Computed values

formula, space group, method, remark, net moment [μB/atom]
PbPd2Na, "Fm-3m, no. 225", r2SCAN+rVV10, -, 0.00
TiO2, P42/n, r2SCAN, -, 0.00
TiHfSe3, "C2/m, no. 12", r2SCAN+rVV10, -, 0.00
Y2Ru2O7, Fd-3m, r2SCAN, the magnetic order is undecided, 0.00